Crystal, Symmetry, Case, Theory, Result
Cd2Te3Zn, Cc, "temperature: 900, bands: hse06, doping: 19", "Boltzmann transport at a constant relaxation time (r2SCAN's bands fitted to HSE06's, with spin-orbit coupling)", "CRTA Seebeck coefficient α at 900 K for 10¹⁹ cm⁻³ electron doping -174 μV/K; conductivity mass of electrons (n = 10¹⁹ cm⁻³, T = 900 K) 0.14 m₀; Fermi surface complexity factor at an electron concentration of 10¹⁹ cm⁻³ and 900 K 0.8; peak thermoelectric power factor (PF) for electrons at 900 K with a constant relaxation time of 10 fs 6.2 μW/(cm K²); n-type PF_max (best axis, 900 K, τ = 10 fs) 6.3 μW/(cm K²); n-type power factor anisotropy at 900 K (best-axis peak over worst-axis value at the same doping) 1.0"
BeCd4Te5, I-4, "temperature: 900, bands: hse06, doping: 19", "Boltzmann transport at a constant relaxation time (r2SCAN's bands fitted to HSE06's, with spin-orbit coupling)", "CRTA Seebeck coefficient α at 900 K for 10¹⁹ cm⁻³ electron doping -190 μV/K; conductivity mass of electrons (n = 10¹⁹ cm⁻³, T = 900 K) 0.16 m₀; Fermi surface complexity factor at an electron concentration of 10¹⁹ cm⁻³ and 900 K 0.8; peak thermoelectric power factor (PF) for electrons at 900 K with a constant relaxation time of 10 fs 6.7 μW/(cm K²); n-type PF_max (best axis, 900 K, τ = 10 fs) 6.8 μW/(cm K²); n-type power factor anisotropy at 900 K (best-axis peak over worst-axis value at the same doping) 1.0"
Bi3O12SbW2, P1, "temperature: 900, doping: 19", a constant relaxation time in r2SCAN, CRTA Seebeck coefficient α at 900 K for 10¹⁹ cm⁻³ electron doping -512 μV/K; CRTA Seebeck coefficient α at nh = 10¹⁹ cm⁻³ and T = 900 K 544 μV/K
BaCuCl3, P21/c, "temperature: 900, bands: hse06, doping: 19", "Boltzmann transport at a constant relaxation time (r2SCAN's bands fitted to HSE06's, with spin-orbit coupling)", "CRTA Seebeck coefficient α at 900 K for 10¹⁹ cm⁻³ electron doping -394 μV/K; conductivity mass of electrons (n = 10¹⁹ cm⁻³, T = 900 K) 1.28 m₀; Fermi surface complexity factor at an electron concentration of 10¹⁹ cm⁻³ and 900 K 0.4; peak thermoelectric power factor (PF) for electrons at 900 K with a constant relaxation time of 10 fs 8.4 μW/(cm K²); n-type PF_max (best axis, 900 K, τ = 10 fs) 10.1 μW/(cm K²); n-type power factor anisotropy at 900 K (best-axis peak over worst-axis value at the same doping) 1.9"